First-principles data

HSE06 hybrid DFT predicts that TlIF₄ (I4/mcm) has a computed band-gap energy of 4.35 eV.

HSEsol predicts that Li₄BaSrTe₄ (P2/m) has a computed band-gap energy of 2.83 eV.

DFT (PBE) gives Y3FeO6 (Cmc21) a computed band-gap energy of 1.60 eV.

DFT (PBE) gives CaHf₂N₂Se₂ (R-3m) a computed band-gap energy of 1.32 eV.

HSE06 hybrid DFT predicts that lead zirconate titanate 50/50 (I4mm) has a computed band-gap energy of 3.41 eV.

HSE06 hybrid DFT predicts that ThPO3F3 (Pc) has a computed band-gap energy of 7.12 eV.

r2SCAN meta-GGA gives LuFeBe4 (P-6m2) a computed band-gap energy of 0.00 eV.

r2SCAN+rVV10 gives tetragonal barium titanium oxide a computed band-gap energy of 2.23 eV. Measurements on it find a band gap of 3.3 eV (n-type).